Calculated properties

Mg4Pd5Sn6 in Cm | r2SCAN meta-GGA | lattice constant a 7.738 Å | lattice constant b 4.474 Å | lattice constant c 18.51 Å
Ca2PdAu, (110) film, about 10 Å thick, with Mg for the outermost Ca | HSE12 (remark: doubtful) | work function 3.61 eV